DFT results

r²SCAN predicts that Ag3Cu2Se4 [No. 2] has a principal component of the electric field gradient at the copper site of 3.37 ×10²¹ V/m², a Cu quadrupolar asymmetry parameter η_Q of 0.09, a size of the Cu NMR quadrupolar coupling C_Q of 17.9 MHz and a highest Cu NQR frequency of 8.98 MHz.
r²SCAN gives CsAm(SO4)2 [P-3] a principal component of the electric field gradient at the cesium site of 5.96 ×10²¹ V/m², a Cs quadrupolar asymmetry parameter η_Q of 0.00, a size of the Cs NMR quadrupolar coupling C_Q of 0.495 MHz, a highest Cs NQR frequency of 0.106 MHz, a principal component of the electric field gradient at the sulfur site of -2.87 ×10²¹ V/m² and a S quadrupolar asymmetry parameter η_Q of 0.00.
r²SCAN gives Sr3Zn2In [P4/mmm] a spectral width of the hyperbolic regime of 0.00 eV and an interband ε_2 averaged over 800–2500 nm of 25.
r²SCAN gives PrVGe3 [No. 194] a density of states at the Fermi level of 0.14 per eV per atom.
r²SCAN predicts that Ba2Mg3In2 [C2/m] has a magnetic polarization J of 0.019 T and a spin polarisation at the Fermi level of 16 %.
r²SCAN+U gives Sr3Co2WO9 [C2/m] a magnetic polarization J of 0.26 T.
r²SCAN gives BaMg2PtAl [No. 123] a heat of formation of -0.56 eV/atom.
r²SCAN+U gives Li2Ni2PtO6 [C2/m] a Ni 3d orbital occupancy per atom of 8.1, an occupied Ni 3d band center relative to the valence band maximum of -3.76 eV, a Pt 5d orbital occupancy per atom of 7.6, an occupied Pt 5d band center relative to the valence band maximum of -3.96 eV, an O 2p orbital occupancy per atom of 5.0 and an occupied O 2p band center relative to the valence band maximum of -3.77 eV.